Q: What does ωB97M-V//r²SCAN+rVV10 give for the reaction ZrH2* + F* + H2(g) → ZrH3* + HF(g) at the added Zr atom (originally bonded to 6 F) on β-ZrF4(100) slab with one ZrF4 unit added (lateral cell area of 1.54 nm²) (remark: not checked against measurements)?
A: The reaction energy of the ligand's uptake is 2.03 eV.

Q: What does HSE06 on r²SCAN geometries give for an O atom (bonded to 1 In and 2 Zn; 3.22 Å from the defect) at interstitial H (charge -1; as H on metal; nearest metals In at 1.9 Å, In at 1.9 Å, Ga at 3.2 Å, Ga at 3.3 Å and Ga at 3.3 Å) in amorphous In-Ga-Zn-O (In:Ga:Zn = 3:1:1) (remark: such values missed their lab check; a learned potential made the glass; usually not the lowest form at this charge)?
A: The C_Q (e²qQ/h) of ¹⁷O is 5.23 MHz.

Q: What does PBEsol at r²SCAN's lattice give for the C_N–V_N center in wurtzite AlN (P6_3mc, hexagonal) (q = +3, point group Cs)?
A: The mean C–Al distance (defect C to 2 Al neighbours) is 1.911 Å.

Q: What does r²SCAN+rVV10 give for SiMe3F adsorbed on bare monoclinic HfO2(-111) (0.76 intact molecules per nm²) (remark: at best metastable, as a reacted form is lower in r2SCAN+rVV10)?
A: The Bader charge on the adsorbate (net, positive for electron loss) is 0.01 e and the vacuum energy level shift on adsorption is -0.88 eV.

Q: What does r²SCAN-D4/SMD//B3LYP-D4 with no outer waters give for the aqueous conversion of [Mn(HSO4)(H2O)5]⁺ (octahedral, sextet, ligand bound by 1 sulfuryl O, protonated at sulfuryl O) to [Mn(HSO4)(H2O)4]⁺ (octahedral, sextet, ligand bound by 2 sulfuryl O, protonated at sulfuryl O) (balanced by liquid water; ligand, in any protonation state: sulfate) (remark: not checked against measurements)?
A: The standard Gibbs energy difference (products − reactants) at 25 °C is 18.6 kJ mol⁻¹.

Q: What does r²SCAN+rVV10 give for the reaction Si-O + HBr → Si-Br + H-O of one molecule with one Si-O bond in a-SiOₓ (x = 1.75, Si40O70 model) (after reaction at a typical 1.62 Å bond between the Si under attack (4 O neighbors) and the leaving O (2 Si neighbors, bond angle 127°)) (remark: the glass is a bond-switching model; the attacked bond doesn't fully break)?
A: The net charge on the attacked Si by Bader partitioning is 3.14 e, the Bader charge of the leaving oxygen is -1.55 e, the Bader effective charge of the Br atom originating from the molecule is -0.68 e and the net atomic charge of the transferred H from Bader analysis is 0.70 e.

Q: What does rev-vdW-DF2//r²SCAN+rVV10 give for HBr adsorbed on hydroxylated tetragonal SrTiO3(001), SrO-terminated, with 3.3 OH bridging two Sr and 3.3 lattice OH per nm² (0.83 intact molecules per nm²) (remark: not checked against measurements; the real surface's reconstruction is left out; the surface is metastable, as it has a lower form; at best metastable, as a reacted form is lower in r2SCAN+rVV10)?
A: The E_ads (negative for stable adsorption) is -0.33 eV.

Task: estimate the LDA result for Tb:HfO2 in the antipolar Pbca phase, 6.25 cation% Tb, with compensating V_O on 1.56% of O sites (0 GPa, Hf30Tb2O63 quasirandom supercell, single configuration) (remark: not checked against measurements).
Answer: pseudocubic lattice parameter, shortest axis 4.983 Å, intermediate edge length of the pseudocubic cell 5.025 Å and maximum pseudocubic lattice parameter 5.192 Å